## ZnO (zinc monoxide), complex of a Cu substitutional on Zn and a Li substitutional on Zn, charge -1, spin 1/2, about Cs symmetry, nucleus: Cu with 4 O at 1.86 to 2.02 Å, part of the defect and with the most spin
DD-PBE0 on HSE06 geometries results
remark: transition-metal guests' couplings missed their lab check; the orbital term is left out, and may be large
axial ⁶³Cu hyperfine coupling b (A∥ = a + 2b): 294 MHz

## thermal ALD of Mo on Mo(321) from Mo(PhEt)2, then HCOOH, doses: 10 Pa for 2 s then 100 Pa for 10 s, with 5 s purges, PhEt: ethylbenzene
a mean-field microkinetic model on optB88-vdW//rev-vdW-DF2 (worse than guessing on published processes) results
remark: this model missed its lab check; every site acts as a step edge in the model; the precursor already loosens a ligand as it lands; the model has no sink for the precursor's carbon, so any that stays limits growth; saturation is unsure, as dense layers rebuild the surface; no growth of Mo, with solid MoC favoured; that may be false, as this functional puts deposition too far uphill
net Mo growth per cycle (100 °C): 0.00 atoms/nm²